Simulation summary

When a regular Si-O bond near the SiO2/Si(001) interface (0.7 Å into the amorphous SiO2 from interface 1, total charge 0, reaction: among the atoms of Si-O + HF, a step that breaks F-H and forms Si-F and O-H) is calculated with HISS + transition-state theory with a kT/h prefactor (remark: one path at one site in one model; a more direct path may be much lower; not checked against measurements), the common logarithm of the zero-point-corrected back-reaction rate in s⁻¹ at 125 °C is 9.5 and the common logarithm of the zero-point-corrected back-reaction rate in s⁻¹ at 400 °C is 11.1. We ran HISS + transition-state theory with a kT/h prefactor on a regular Si-O bond near the interface of amorphous SiO2 on β-Ga2O3(-201) (1.7 Å into the amorphous SiO2 from interface 1, total charge 0, reaction: Si-O + H2 → Si-H + H-O) (remark: one path at one site in one model; the bonds that change differ from those named; an end point may not be fully relaxed; more than one step, with one saddle converged; not checked against measurements) and found that its common logarithm of the zero-point-corrected back-reaction rate in s⁻¹ at 125 °C is -7.6 and its common logarithm of the zero-point-corrected back-reaction rate in s⁻¹ at 400 °C is 1.0. We ran HISS + transition-state theory with a kT/h prefactor on an O vacancy near the interface of SiO2 on 4H-SiC, polar (0001)/(000-1) faces (5.2 Å into the amorphous SiO2 from interface 1, the Si face, (0001), of 4H-SiC against SiO2, total charge 0, reaction: Si-Si + a free H atom → Si• + H-Si, or a bridge of H) (remark: one path at one site in one model; more than one step, with one saddle converged; not checked against measurements) and found that its common logarithm of the zero-point-corrected back-reaction rate in s⁻¹ at 125 °C is -12.6 and its common logarithm of the zero-point-corrected back-reaction rate in s⁻¹ at 400 °C is -2.0. When a Si dangling bond (backed by two Si and one Ge, a centre of the Pb family) near the interface of SiO2 on pseudomorphic Si0.5Ge0.5(001) with the in-plane lattice constant of Si (0.9 Å into the Si0.5Ge0.5 from interface 1, total charge 0, reaction: Si• + HCl → Si-Cl + H) is calculated with HSE06 + transition-state theory with a kT/h prefactor (remark: one path at one site in one model; a route with other bond changes is lower; the released atom ends up bonded, not free; the products have a lower arrangement; not checked against measurements), the common logarithm of the zero-point-corrected back-reaction rate in s⁻¹ at 125 °C is 2.3 and the common logarithm of the zero-point-corrected back-reaction rate in s⁻¹ at 400 °C is 6.8. When a twofold-coordinated N with a dangling bond (bonded to two Si) near the Si2N2O/Si(001) interface (3.2 Å into the amorphous Si2N2O from interface 2, total charge 0, reaction: N• + H2 → N-H + H) is calculated with HISS + transition-state theory with a kT/h prefactor (remark: one path at one site in one model; only one step of a longer route, starting from an intermediate; not checked against measurements), the common logarithm of the zero-point-corrected back-reaction rate in s⁻¹ at 125 °C is -1.1 and the common logarithm of the zero-point-corrected back-reaction rate in s⁻¹ at 400 °C is 4.8. When a Si dangling bond (backed by two Si and one O) near the interface of HfSiO4 on Si(001) (0.6 Å into the Si from interface 2, the lower (001) face of Si against HfSiO4, total charge 0, reaction: Si• + H2S → Si-SH + H) is calculated with HISS + transition-state theory with a kT/h prefactor (remark: one path at one site in one model; the bonds that change differ from those named; the released atom ends up bonded, not free; not checked against measurements), the common logarithm of the zero-point-corrected back-reaction rate in s⁻¹ at 125 °C is 0.9 and the common logarithm of the zero-point-corrected back-reaction rate in s⁻¹ at 400 °C is 6.1. When near-interface O vacancy in GeO2/Ge(001) (5.1 Å into the amorphous GeO2 from interface 2, total charge 0, reaction: Ge-Ge + a free H atom → Ge• + H-Ge, or a bridge of H) is calculated with HSE06 + transition-state theory with a kT/h prefactor (remark: one path at one site in one model; not checked against measurements), the common logarithm of the zero-point-corrected back-reaction rate in s⁻¹ at 125 °C is -13.6 and the common logarithm of the zero-point-corrected back-reaction rate in s⁻¹ at 400 °C is -2.5. We ran LC-ωPBE + transition-state theory with a kT/h prefactor on a Si dangling bond back-bonded to three O atoms near the interface of SiO2 on Si0.75Ge0.25(001) strained to Si (3.6 Å into the amorphous SiO2 from interface 2, total charge 0, reaction: Si• + H2O → Si-OH + H) (remark: one path at one site in one model; the bonds that change differ from those named; the released atom ends up bonded, not free; not checked against measurements) and found that its common logarithm of the zero-point-corrected back-reaction rate in s⁻¹ at 125 °C is -13.0 and its common logarithm of the zero-point-corrected back-reaction rate in s⁻¹ at 400 °C is -2.2.